Calculated properties

Y4Fe3Ga16 [P4/mmm] was studied in r2SCAN meta-GGA, where its magnetization M equals 0.0 μB/atom.